Calculated properties

## gaseous BH2(NH3), name: amminedihydridoboron
binary-encounter-Bethe (BEB) theory on Hartree-Fock orbitals with an ωB97M-V threshold results
remark: this method missed its lab check
total electron-impact ionization cross section at the peak: 6.67 Å²